Calculated properties

At the HSE06@PBE level, monoclinic indium digermanate (at 5 GPa) shows a calculated smallest direct gap of 4.041 eV. In experiments on In2Ge2O7 (C2/m) at ambient pressure, the band gap is 4.43 eV.